DFT results

With GGA-PBEsol, we obtain for In3Ga3P5As (P3m1) (-2% [1-100] uniaxial strain) an E(ε) − E(0) of 3.036 meV atom⁻¹ and a longitudinal stress in uniaxial tension (+) or compression (−) of -2.035 GPa.
With GGA-PBEsol, we obtain for CsKZnPb (Ama2) a lowest optical-branch frequency at the BZ center (negative for an imaginary mode) of 29.82 cm^-1.
With SevenNet-0 (machine-learned potential), we obtain for Hf4NiSb (P4/mcc) a Voigt–Reuss–Hill shear modulus of 23.82 GPa, a Young's modulus (Voigt–Reuss–Hill average) of 67.34 GPa, an elastic tensor component C11 of 165.0 GPa, an elastic tensor component C12 of 126.4 GPa, an elastic tensor component C13 of 108.0 GPa and an elastic tensor component C33 of 154.6 GPa.
Calculations on InAuSb (F-43m) (at the lattice parameters of InNiSb) with WC yield a calculated electronic band gap of 0.00 eV.
Calculations on CuPbSeF (P4/nmm) with DD-r²SCANH yield a calculated electronic band gap of 1.69 eV.
With r²SCAN, we obtain for RhPt8 (I4/mmm) a cell volume per atom of 15.1 Å3/atom.
Calculations on MnIrCoSn (F-43m) (-2% [110] uniaxial strain) with r²SCAN yield a D(E) averaged from about 0.2 eV below to about 0.2 eV above EF of 0.270 states/eV per atom, a Fermi-surface average of vF of 6.497 10⁵ m/s, a spin polarization near the Fermi level of 61.06 % and a maximum spin magnetic moment on a single atom of 3.642 μB.
Calculations on HoNi3B2 (P6/mmm) with MGGAC (remark: not the ground state; doubtful) yield a D(E) averaged from about 0.2 eV below to about 0.2 eV above EF of 1.278 states/eV per atom.
With MS2, we obtain for PtSSe (P3m1) (biaxial ε∥ = +3%, (0001) plane) a D(E) averaged from about 0.4 eV below to about 0.4 eV above EF of 0.166 states/eV per atom.
Calculations on LiSe2 (Pa-3) with r²SCAN yield a D(E) averaged from about 0.4 eV below to about 0.4 eV above EF of 0.871 states/eV per atom.
With vdW-DF2, we obtain for Sc3RhGaAl2SnGe (Ima2) (remark: doubtful: it includes the strain energy of another functional's geometry) a formation energy from the elements of -0.58 eV atom⁻¹.
With AM05, we obtain for LiTaO2 (P3m1) (P3m1 configuration, 25% heteroatomic pairs) a D(E) averaged from about 0.4 eV below to about 0.4 eV above EF of 0.307 states/eV per atom.